{"formula": "Ta2MoSe4Te2", "sg": "P3m1, #156", "case": "ε_biax = +3% in the (0001) plane", "xc": "DFT (LDA)", "DOS within ~0.2 eV of EF [states/eV per atom]": 0.666}
{"formula": "Ti5Ir", "sg": "Cmmm, #65", "xc": "DFT-r2SCAN", "DOS within ~0.2 eV of EF [states/eV per atom]": 1.469, "structural energy difference relative to the C2/m form [meV/atom]": 12.73}
{"formula": "HfNb2Si2C5", "sg": "R3m, #160", "case": "ε_biax = -1.5% in the (0001) plane", "xc": "OFR2", "DOS within ~0.2 eV of EF [states/eV per atom]": 0.380}
{"formula": "TiCr5Ga2", "sg": "P-4m2", "xc": "revTPSS", "DOS within ~0.2 eV of EF [states/eV per atom]": 0.757}
{"formula": "Ni4InSn2Sb", "sg": "Pmm2, #25", "xc": "DFT-HSE06", "DOS within ~0.2 eV of EF [states/eV per atom]": 0.370}
{"formula": "TiCuFeAl", "sg": "F-43m, #216", "xc": "AM05+SOC", "DOS within ~0.2 eV of EF [states/eV per atom]": 0.792}
{"formula": "Hf5RhRu4", "sg": "P4/mmm, #123", "xc": "r²SCAN-L", "DOS within ~0.2 eV of EF [states/eV per atom]": 0.352}
{"formula": "Ru2NiGeSi2", "sg": "P4/mmm, #123", "xc": "DFT-r2SCAN", "DOS within ~0.2 eV of EF [states/eV per atom]": 0.316, "Voigt–Reuss–Hill shear modulus [GPa]": 83.23, "polycrystalline Young's modulus (Hill) [GPa]": 223.6, "c11 [GPa]": 379.6, "c12 [GPa]": 153.6, "c13 [GPa]": 167.3}